{"formula": "Cs3Sn2I9 (cesium tin iodide)", "sg": "R3m, No. 160", "xc": "r2SCAN+rVV10", "volume [Å³/atom]": 43.6}
{"formula": "NaSrUTe3 (sodium strontium uranium telluride)", "sg": "C2/m, No. 12", "xc": "DFT-PBE", "volume [Å³/atom]": 34.4}